DFT results

Compound; System; Theory; Remark; Reaction Gibbs energy at 25 °C and 1 bar partial pressure of each gas [eV]; Reaction Gibbs energy at 400 °C and 1 bar partial pressure of each gas [eV]; Reaction Gibbs energy at 900 °C and 1 bar partial pressure of each gas [eV]
InGaZnO4 in the amorphous state; reaction In-O + H2 → In-H + H-O of one molecule with one In-O bond, single typical site, bond length 2.26 Å, first shell of target In: 6 O, of leaving O: 2 Zn and 2 In, angles to the bond at O: 90°, 99°, 132°; r2SCAN+rVV10; "this method missed its lab check on reaction energies; a learned potential made the glass; other bonds change too; the search is unsure in glasses with a metal; reducing the cations instead may be far more favourable"; 1.66; 2.15; 2.82
amorphous TeO2; reaction Te-O + H2O → Te-OH + H-O of one molecule with one Te-O bond, at one 2.13 Å bond picked for a low transition state, with the attacked Te bonded to 4 O, and the leaving O to 2 Te at an angle of 112° to the bond; r2SCAN+rVV10; "this method missed its lab check on reaction energies; a learned potential made the glass"; -0.02; 0.58; 1.33
amorphous SiBCN (hydrogen content 8 at.%, cell composition Si28B24N54C8H10); reaction B-C + CH3OH → B-OCH3 + H-C of one molecule with one B-C bond, one 1.53 Å bond picked for low TS energy, with 2 N and 1 C on the attacked B and 2 B and 2 Si on the leaving C, whose other bonds make 86°, 113° and 129° with the reacting bond; r2SCAN+rVV10; "this method missed its lab check on reaction energies; the glass is a bond-switching model; this glass's gap and easiest reactions may be those of defects"; 0.21; 0.94; 1.87
GeSe in the amorphous state; reaction Ge-Ge + HCl → Ge-Cl + H-Ge of one molecule with one Ge-Ge bond, d(Ge–Ge) = 2.58 Å, site selected for a low-lying TS, attacked Ge (3 Se + 1 Ge), leaving Ge (1 Se + 2 Ge, at 93° and 97° to the bond); r2SCAN+rVV10; "this method missed its lab check on reaction energies; a learned potential made the glass; the attacked bond doesn't fully break"; 0.74; 1.33; 2.08
LaAlO3 in the amorphous state; reaction La-O + HCl → La-Cl + H-O of one molecule with one La-O bond, one bond chosen for a low-lying TS, d(La–O) = 2.28 Å, ∠La–O–La = 103° and 114° from this bond, 6 O on the attacked La, 3 La on the leaving O; r2SCAN+rVV10; "this method missed its lab check on reaction energies; a learned potential made the glass; other bonds change too; the search is unsure in glasses with a metal; the molecule falls apart with no barrier; the attacked bond doesn't fully break"; -0.69; -0.09; 0.68
Si2N2O in the amorphous state; reaction Si-N + HCl → Si-Cl + H-N of one molecule with one Si-N bond, one reaction site chosen for its low-lying saddle point, scissile bond 1.72 Å, target Si with a first shell of 1 O and 3 N, leaving N shared by 3 Si at 87° and 122° to the scissile bond; r2SCAN+rVV10; "this method missed its lab check on reaction energies; a learned potential made the glass; the attacked bond doesn't fully break"; 0.72; 1.32; 2.09
ZrO2 in the amorphous state; reaction Zr-O + H2S → Zr-SH + H-O of one molecule with one Zr-O bond, site selected for a low-lying product state, Zr–O distance 1.96 Å, first shell of 6 O for the attacked Zr and 2 Zr for the leaving O, Zr–O–Zr = 146°; r2SCAN+rVV10; "this method missed its lab check on reaction energies; a learned potential made the glass; other bonds change too; the search is unsure in glasses with a metal"; 0.93; 1.61; 2.48